| crystal | system | functional | ¹¹B Fermi contact term A_iso [MHz] | ¹¹B anisotropic hyperfine constant b (A∥ = a + 2b) [MHz] | nuclear quadrupole coupling constant of ¹¹B [MHz] | Voronoi spin population of the atom [electrons] |
|---|---|---|---|---|---|---|
| hexagonal boron nitride | Be_B–C_B, at the measured lattice, charge -1, spin 1/2, about Cs symmetry, nucleus: B with 3 N at 1.41 to 1.48 Å, 2.47 Å from the atom with the most spin | PBEsol on HSE06 geometries | 3.67 | 5.31 | 2.89 | 0.077 |